Computed values

With r²SCAN, we obtain for tetragonal Y-Sc-Mg compound YSc4Mg (P4/mmm, No. 123) a net moment of 0.1 μB/atom. With r²SCAN+U, we obtain for orthorhombic Eu-Co-Ga compound EuCo2Ga3 (Cmcm, No. 63) a mean spins with what they induce (Eu) of 7.18 μB and a mean spins with what they induce (Co) of 1.41 μB. With r²SCAN, we obtain for LaGaOS2 (Pbcm) a hole mass (along c) of 0.83 m_e, a hole mass (along b) of 1.3 m_e and a hole mass (along a) of 14 m_e. Calculations on orthorhombic CsAg2SbSe4 (I222, No. 23) with HSE yield a calculated band gap of 1.3 eV. Calculations on tetragonal Cu9Al2Ge (copper aluminum germanide) (P4/mmm, No. 123) with r²SCAN yield an energy of formation of -0.1 eV/atom. Calculations on trigonal KSrCeCl6 (potassium strontium cerium chloride) (P-31c, No. 163) with r²SCAN+U yield a volume of 34 Å³/atom. Calculations on orthorhombic Rb2Co2PtS4 (rubidium cobalt platinum sulfide) (Fmmm, No. 69) with r²SCAN yield a mean Bader basin volume (Rb) of 27.4 Å³, a mean Bader basin volume (Co) of 13.5 Å³, a mean Bader basin volume (Pt) of 22.2 Å³ and a mean Bader basin volume (S) of 26.5 Å³. With r²SCAN, we obtain for tetragonal Mg-Ru-Sn compound MgRu2Sn (P4/mmm, No. 123) a states at the Fermi level of 0.91 per eV per atom. Calculations on monoclinic K3Pu(BO3)2 (C2/m, No. 12) with r²SCAN+U yield a sizes of spin moments (with spin-orbit coupling, Pu) of 4.29 μB and a net spin moment (with spin-orbit coupling) of 4.86 μB per formula unit. Calculations on triclinic Cs2(C6HO4Cl2)2(C6H2O4Cl2)·6H2O (P-1, No. 2) with r²SCAN+rVV10 yield a field gradient Vzz (Cs) of -5.47 ×10²¹ V/m², a field gradient's asymmetry (Cs) of 0.87, a quadrupole coupling size (Cs) of 0.453 MHz and a highest NQR line (Cs) of 0.089 MHz. Calculations on SrIr2Zn3 (Cmcm) with r²SCAN yield an elastic constant (C11) of 131 GPa, an elastic constant (C12) of 58.6 GPa, an elastic constant (C13) of 61.4 GPa, an elastic constant (C22) of 176 GPa, an elastic constant (C23) of 112 GPa and an elastic constant (C33) of 177 GPa. With r²SCAN+rVV10 shifted to the HSE06 gap, we obtain for triclinic GdPSe2S2 (P-1, No. 2) a refractive index at 589 nm (at 19° from c) of 2.56, a refractive index at 589 nm (at 8° from a) of 2.60 and a refractive index at 589 nm (at 20° from b) of 2.75. Calculations on monoclinic La4CoGe (lanthanum cobalt germanide) (C2/c, No. 15) with r²SCAN yield a plasma frequency of 2.02 eV, a rms Fermi velocity of 2.74 ×10⁵ m/s, a resistivity times mean free path of 35.6 ×10⁻¹⁶ Ω m², a lowest plasma frequency of 1.72 eV, a highest plasma frequency of 2.22 eV and a resistivity times mean free path along best axis of 30.1 ×10⁻¹⁶ Ω m². Calculations on tetragonal BaRu2Sb2 (barium ruthenium antimonide) (I4/mmm, No. 139) with r²SCAN+rVV10 yield a resistivity times mean free path along worst axis of 31.3 ×10⁻¹⁶ Ω m². With r²SCAN, we obtain for orthorhombic Zr-Ag-Al compound ZrAgAl (Cmcm, No. 63) a resistivity times mean free path along worst axis of 48.2 ×10⁻¹⁶ Ω m². Calculations on hexagonal MnTi3O8 (manganese titanium oxide) (P6_3mc, No. 186) with r²SCAN+U yield a field gradient Vzz (Mn) of -0.91 ×10²¹ V/m², a field gradient's asymmetry (Mn) of 0.00, a quadrupole coupling size (Mn) of 7.28 MHz, a highest NQR line (Mn) of 2.18 MHz, a field gradient Vzz (Ti) of 3.58 ×10²¹ V/m² and a field gradient's asymmetry (Ti) of 0.53.